DFT-LDA gives ordered Ge0.75Si0.25 (space group P21/m) ((001) biaxial strain, ε = -1%) a lowest zone-centre optic mode frequency (negative when imaginary) of 53.17 cm-1. SevenNet-0 (machine-learned potential) predicts that Mn2IrZn2PtAl2 (space group P-4m2) (remark: doubtful: it relaxed to a cell whose proportions differ from the given one's by over 8%) has a lowest zone-centre optic mode frequency (negative when imaginary) of -66.99 cm-1. SevenNet-l3i5 (machine-learned potential) gives YInCO (space group P63mc) a lowest zone-centre optic mode frequency (negative when imaginary) of 50.84 cm-1. PET-OMat-S (machine-learned potential) predicts that In2Ga2NSb3 (space group P3m1) has a lowest zone-centre optic mode frequency (negative when imaginary) of -116.6 cm-1. r2SCAN+rVV10 gives TiVS2Se2 (space group P-3m1) a lowest zone-centre optic mode frequency (negative when imaginary) of 34.69 cm-1. PET-OMat-S (machine-learned potential) gives InGa2Sb3N6 (space group Amm2) a lowest zone-centre optic mode frequency (negative when imaginary) of -166.1 cm-1. SevenNet-0 (machine-learned potential) predicts that Nb5Mn4Ru (space group P4/mmm) has a lowest zone-centre optic mode frequency (negative when imaginary) of 39.53 cm-1. GGA-PBEsol gives Mg2Sc2Cu (space group I4/mmm) a lowest zone-centre optic mode frequency (negative when imaginary) of 117.6 cm-1. GGA-PBEsol gives CaZn2Ga (space group R-3m) a lowest zone-centre optic mode frequency (negative when imaginary) of 29.86 cm-1. SG4 gives CsY2TlTe4 (space group P-6m2) a lowest zone-centre optic mode frequency (negative when imaginary) of 32.17 cm-1, a mean electronic dielectric constant ε∞ of 8.558 and a directionally averaged long-wavelength refractive index of 2.925. WC predicts that BaAlGe (space group P-6m2) has a lowest zone-centre optic mode frequency (negative when imaginary) of 53.74 cm-1. GGA-PBEsol gives Ti3Co5Al2 (space group P4/mmm) a lowest zone-centre optic mode frequency (negative when imaginary) of 85.78 cm-1. GGA-PBEsol gives Cs2SI2Br4 (space group I4/mmm) a lowest zone-centre optic mode frequency (negative when imaginary) of 32.02 cm-1. GGA-PBEsol gives RaCaScNbO6 (space group F-43m) a lowest zone-centre optic mode frequency (negative when imaginary) of -161.8 cm-1, a mean electronic dielectric constant ε∞ of 5.185, a directionally averaged long-wavelength refractive index of 2.277 and a linear birefringence (e-ray index minus o-ray index) of 0.000. PET-OMat-S+D3(BJ) (machine-learned potential) predicts that C3H20N4O10 (space group Fmm2) (at 4 GPa) has a lowest zone-centre optic mode frequency (negative when imaginary) of -97.30 cm-1. rVV10 gives C6H8N2 (space group P21/c) (at 4.5 GPa) a lowest zone-centre optic mode frequency (negative when imaginary) of 95.79 cm-1. PET-OMat-S (machine-learned potential) predicts that MoFe2Ni5 (space group I4/mmm) has a lowest zone-centre optic mode frequency (negative when imaginary) of 99.96 cm-1. PET-OMat-S (machine-learned potential) gives WTiNb2O8 (space group Cm) a lowest zone-centre optic mode frequency (negative when imaginary) of 102.5 cm-1. GGA-PBEsol gives La4In5Te13 (space group Pbam) a lowest zone-centre optic mode frequency (negative when imaginary) of -32.90 cm-1. r²SCAN predicts that UAsTe (space group I4/mmm) (remark: doubtful) has a lowest zone-centre optic mode frequency (negative when imaginary) of 50.97 cm-1. GGA-PBEsol gives ZrGe2O6 (space group P-31m) a lowest zone-centre optic mode frequency (negative when imaginary) of 173.3 cm-1. MACE-MPA-0 (machine-learned potential) predicts that Cr5Co (space group Cmmm) (remark: not the ground state) has a lowest zone-centre optic mode frequency (negative when imaginary) of 118.7 cm-1. GGA-PBEsol predicts that Zn3Al3Si2TaO14 (space group P321) has a lowest zone-centre optic mode frequency (negative when imaginary) of -108.2 cm-1, a mean electronic dielectric constant ε∞ of 3.796, a directionally averaged long-wavelength refractive index of 1.948 and a linear birefringence (e-ray index minus o-ray index) of 0.038. GFN1-xTB (tight binding) gives wurtzite InN (space group P63mc) (+2.25% biaxial strain in the (0001) plane, other dimensions held) a lowest zone-centre optic mode frequency (negative when imaginary) of 68.54 cm-1.